compound & system & theory & shortest bond from adsorbate F to surface Ge [Å] & largest change in Si-F bond length on adsorption [Å] \\
\hline
SiMe3F adsorbed on bare Ge(100), with buckled dimers (p(2×2)) & coverage 0.78 per nm², intact & r²SCAN+rVV10 & 2.35 & 0.041 \\